At the PBEsol on HSE06 geometries level, the point defect Mg_Si in beta-Si3N4 (charge 0, spin 1, about Cs symmetry, nucleus: Mg with 4 N at 1.91 to 2.02 Å, part of the defect, 1.98 Å from the atom with the most spin) shows a Voronoi spin population of the atom of -0.001 electrons.
At the HSE level, the point defect Ta_i in Si (charge 0, spin 1/2, about C3v symmetry, nucleus: Si with 4 Si at 2.35 to 2.36 Å, 6.09 Å from the atom with the most spin, mean of 6 alike) (remark: sensitive to the k-mesh) shows a Voronoi spin population of the atom of 0.005 electrons, a site-projected net spin of s character (PAW sphere) of 0.001 electrons and a p-orbital spin population in the atom's PAW sphere of 0.001 electrons.
According to HSE, the point defect Cu_Si in quartz (SiO2) (P3_221, #154) (charge 0, spin 3/2, about C2 symmetry, nucleus: Si with 4 O at 1.61 Å, 5.84 Å from the atom with the most spin, mean of 2 alike) has a Voronoi spin population of the atom of 0.001 electrons.
According to HSE, the V_Ge-V_Si complex in zinc-blende Si0.5Ge0.5 (an ordered alloy, charge -3, spin 1/2, about C1 symmetry, nucleus: Si with 4 Ge at 2.41 to 2.45 Å, 5.57 Å from the atom with the most spin) (remark: sensitive to the k-mesh) has a Voronoi spin population of the atom of 0.035 electrons, a site-projected net spin of s character (PAW sphere) of 0.004 electrons and a p-orbital spin population in the atom's PAW sphere of 0.013 electrons.
At the PBEsol on HSE06 geometries level, the F_i-F_i complex in 4H-SiC (4H polytype, charge -1, spin 1/2, about Cs symmetry, nucleus: F with 1 Si at 1.70 Å, part of the defect, 2.21 Å from the atom with the most spin, mean of 2 alike) (remark: this charge is never the stable one) shows a Voronoi spin population of the atom of 0.047 electrons.
According to PBEsol on HSE06 geometries, the Mg_Hf-V_O complex in monoclinic HfO2 (P2_1/c, #14) (charge +1, spin 1/2, on the O site with 3 Hf at a mean 2.08 Å, about C1 symmetry, nucleus: Hf with 7 O at 2.04 to 2.28 Å, 2.28 Å from the atom with the most spin) (remark: this charge is never the stable one) has a Voronoi spin population of the atom of -0.008 electrons.
At the DD-PBE0 on HSE06 geometries level, Al on Si's site in HfSiO4 (I41/amd) (charge 0, spin 1/2, about Cs symmetry, nucleus: Si with 4 O at 1.62 to 1.64 Å, 3.95 Å from the atom with the most spin) (remark: a lower, rearranged state exists) shows a Voronoi spin population of the atom of 0.000 electrons.
According to HSE, the V_O-V_O complex in monoclinic ZrO2 (charge +1, spin 1/2, on the O site with 4 Zr at a mean 2.21 Å and the O site with 3 Zr at a mean 2.09 Å, about C1 symmetry, nucleus: Zr with 7 O at 2.05 to 2.28 Å, 6.3 Å from the atom with the most spin) has a Voronoi spin population of the atom of 0.003 electrons, a site-projected net spin of s character (PAW sphere) of 0.001 electrons and a d contribution to the site's PAW-sphere spin magnetisation of 0.002 electrons.
At the HSE level, the O_N-H_i complex in sinoite (Si2N2O) (charge +1, spin 1/2, about C1 symmetry, nucleus: Si with 1 O at 1.62 Å and 3 N at 1.72 to 1.73 Å, 2.85 Å from the atom with the most spin) (remark: this charge is never the stable one) shows a Voronoi spin population of the atom of -0.001 electrons, a p-orbital spin population in the atom's PAW sphere of -0.001 electrons and a d contribution to the site's PAW-sphere spin magnetisation of -0.001 electrons.